{"formula": "Ba-doped polar orthorhombic ZrO2 (Pca2₁) with Ba on 3.12% of cation sites and charge-compensating vacancies on 1.56% of O sites", "case": "(111) thin film under -1% epitaxial strain, equal biaxial, one Zr31BaO63 SQS supercell, single-domain, Cartesian 1 along the longest lattice vector of the polar cell, 3 along +P with fluorite as the zero of polarization", "xc": "LDA", "remark": "not checked against measurements", "piezoelectric constant e33 [C/m²]": -2.23, "piezoelectric constant e31 [C/m²]": -1.10, "piezoelectric constant e32 [C/m²]": -2.07, "piezoelectric constant e15 [C/m²]": -0.14, "piezoelectric constant e24 [C/m²]": 0.69}
{"formula": "wurtzite GaN with 25% Zn and 8.33% W on the cation sublattice", "case": "zero stress, single Ga32Zn12W4N48 SQS, monodomain state", "xc": "HSE06", "remark": "not checked against measurements", "piezoelectric constant e33 [C/m²]": 0.62, "piezoelectric constant e31 [C/m²]": -0.23, "piezoelectric constant e15 [C/m²]": -0.18, "piezoelectric constant e31,f of a clamped film [C/m²]": -0.41}
{"formula": "polar orthorhombic (Pca21) HfO2 with Ba on 3.12% of the cation sites and compensating vacancies on 1.56% of the O sites", "case": "(001) film at +1% biaxial strain, one quasi-random Hf31BaO63 cell, single domain, axis 1 the long one and 3 along the polarization as counted from fluorite", "xc": "r2SCAN+rVV10", "remark": "not checked against measurements", "piezoelectric constant e33 [C/m²]": -1.70, "piezoelectric constant e31 [C/m²]": -2.17, "piezoelectric constant e32 [C/m²]": -1.74, "piezoelectric constant e15 [C/m²]": -0.41, "piezoelectric constant e24 [C/m²]": 0.46}
{"formula": "vacancy-compensated Ca-doped wurtzite Al0.67Sc0.33N (Ca on 12.5% of cation sites, vacancies on 4.17% of N sites)", "case": "zero stress, single Al26Sc16Ca6N46 SQS, monodomain state", "xc": "HSE06", "remark": "not checked against measurements; linear only in small strains", "piezoelectric constant e33 [C/m²]": 3.03, "piezoelectric constant e31 [C/m²]": -0.64, "piezoelectric constant e15 [C/m²]": -0.25, "piezoelectric constant e31,f of a clamped film [C/m²]": -3.04}
{"formula": "Mg-doped polar orthorhombic ZrO2 (Pca2₁) with Mg on 3.12% of cation sites and charge-compensating vacancies on 1.56% of O sites", "case": "(111) thin film under -2% epitaxial strain, equal biaxial, one Zr31MgO63 SQS supercell, single-domain, Cartesian 1 along the longest lattice vector of the polar cell, 3 along +P with fluorite as the zero of polarization", "xc": "r2SCAN+rVV10", "remark": "not checked against measurements", "piezoelectric constant e33 [C/m²]": -2.06, "piezoelectric constant e31 [C/m²]": -1.15, "piezoelectric constant e32 [C/m²]": -2.00, "piezoelectric constant e15 [C/m²]": -0.18, "piezoelectric constant e24 [C/m²]": 0.73}
{"formula": "wurtzite AlN with Mg on 4.17% of the cation sites and Si on 4.17% of the cation sites", "case": "stress-free, one quasi-random Al44Mg2Si2N48 cell, single domain", "xc": "r2SCAN", "remark": "not checked against measurements", "piezoelectric constant e33 [C/m²]": 1.45, "piezoelectric constant e31 [C/m²]": -0.57, "piezoelectric constant e15 [C/m²]": -0.30, "piezoelectric constant e31,f of a clamped film [C/m²]": -0.98}
{"formula": "Zn-doped polar orthorhombic ZrO2 (Pca2₁) with Zn on 3.12% of cation sites and charge-compensating vacancies on 1.56% of O sites", "case": "no applied stress, random alloy modelled by one Zr31ZnO63 SQS, single-domain, axis convention: 1 the longest axis, 3 parallel to P on the fluorite-referenced branch", "xc": "r2SCAN+rVV10", "remark": "not checked against measurements", "piezoelectric constant e33 [C/m²]": -1.52, "piezoelectric constant e31 [C/m²]": -1.62, "piezoelectric constant e32 [C/m²]": -1.93, "piezoelectric constant e15 [C/m²]": -0.22, "piezoelectric constant e24 [C/m²]": 0.68}
{"formula": "Hf0.5Zr0.5O2:(Y,Ta) in the polar Pca2₁ phase, on 3.12% and 3.12% of cation sites respectively", "case": "no applied stress, random alloy modelled by one Hf15Zr15YTaO64 SQS, single-domain, axis convention: 1 the longest axis, 3 parallel to P on the fluorite-referenced branch", "xc": "PBEsol", "remark": "not checked against measurements", "piezoelectric constant e33 [C/m²]": -1.46, "piezoelectric constant e31 [C/m²]": -1.64, "piezoelectric constant e32 [C/m²]": -1.58, "piezoelectric constant e15 [C/m²]": -0.25, "piezoelectric constant e24 [C/m²]": 0.73}
{"formula": "Y-doped polar orthorhombic Hf0.5Zr0.5O2 (Pca2₁) with Y on 6.25% of cation sites and charge-compensating vacancies on 1.56% of O sites", "case": "(111) thin film under -3% epitaxial strain, equal biaxial, one Hf15Zr15Y2O63 SQS supercell, single-domain, Cartesian 1 along the longest lattice vector of the polar cell, 3 along +P with fluorite as the zero of polarization", "xc": "r2SCAN+rVV10", "remark": "not checked against measurements", "piezoelectric constant e33 [C/m²]": -2.34, "piezoelectric constant e31 [C/m²]": -0.53, "piezoelectric constant e32 [C/m²]": -1.96, "piezoelectric constant e15 [C/m²]": 0.01, "piezoelectric constant e24 [C/m²]": 0.85}
{"formula": "Pca2₁ ZrO2 with an uncompensated oxygen-vacancy concentration of 1.56% of the O sublattice", "case": "cell and ions relaxed to zero stress, Zr32O63 cell, single-domain state, 1 along the long axis, 3 along P measured from the fluorite phase", "xc": "r2SCAN+rVV10", "remark": "not checked against measurements", "piezoelectric constant e33 [C/m²]": -1.85, "piezoelectric constant e31 [C/m²]": -1.58, "piezoelectric constant e32 [C/m²]": -1.89, "piezoelectric constant e15 [C/m²]": -0.24, "piezoelectric constant e24 [C/m²]": 0.72}
{"formula": "wurtzite AlN with Mg on 16.7% of the cation sites and Ti on 16.7% of the cation sites", "case": "(0001) film at +3% biaxial strain, one quasi-random Al32Mg8Ti8N48 cell, single domain", "xc": "LDA", "remark": "not checked against measurements; functionals disagree widely", "piezoelectric constant e33 [C/m²]": 3.67}
{"formula": "wurtzite AlN with 4.17% Mg and 2.08% V on the cation sublattice", "case": "zero stress, single Al45Mg2VN48 SQS, monodomain state", "xc": "HSE06", "remark": "not checked against measurements", "piezoelectric constant e33 [C/m²]": 1.56, "piezoelectric constant e31 [C/m²]": -0.58, "piezoelectric constant e15 [C/m²]": -0.30, "piezoelectric constant e31,f of a clamped film [C/m²]": -1.07}
{"formula": "silicon-doped wurtzite Al0.67Sc0.33N (12.5% of the cation sites) with 4.17% compensating cation vacancies", "case": "zero stress, single Al24Sc16Si6N48 SQS, monodomain state", "xc": "HSE06", "remark": "not checked against measurements", "piezoelectric constant e33 [C/m²]": 2.17, "piezoelectric constant e31 [C/m²]": -0.49, "piezoelectric constant e15 [C/m²]": -0.26, "piezoelectric constant e31,f of a clamped film [C/m²]": -1.62}
{"formula": "orthorhombic Pca2_1 ZrO2 with La and Ti on 6.25% and 3.12% of the cation sites and compensating V_O on 1.56% of the O sites", "case": "no applied stress, random alloy modelled by one Zr29La2TiO63 SQS, single-domain, axis convention: 1 the longest axis, 3 parallel to P on the fluorite-referenced branch", "xc": "r2SCAN", "remark": "not checked against measurements", "piezoelectric constant e33 [C/m²]": -1.73, "piezoelectric constant e31 [C/m²]": -2.36, "piezoelectric constant e32 [C/m²]": -2.13, "piezoelectric constant e15 [C/m²]": -0.41, "piezoelectric constant e24 [C/m²]": 0.65}
{"formula": "wurtzite AlN with 16.7% Mg and 16.7% Zr on the cation sublattice", "case": "(0001) film, +1% epitaxial strain, one Al32Mg8Zr8N48 SQS supercell, single-domain state", "xc": "PBEsol", "remark": "not checked against measurements", "piezoelectric constant e33 [C/m²]": 2.86, "piezoelectric constant e31 [C/m²]": -0.70, "piezoelectric constant e15 [C/m²]": -0.25, "piezoelectric constant e31,f of a clamped film [C/m²]": -2.55}
{"formula": "wurtzite AlN with In on 4.17% of the cation sites and Lu on 4.17% of the cation sites", "case": "stress-free, one quasi-random Al44In2Lu2N48 cell, single domain", "xc": "LDA", "remark": "not checked against measurements", "piezoelectric constant e33 [C/m²]": 1.69, "piezoelectric constant e31 [C/m²]": -0.67, "piezoelectric constant e15 [C/m²]": -0.36, "piezoelectric constant e31,f of a clamped film [C/m²]": -1.25}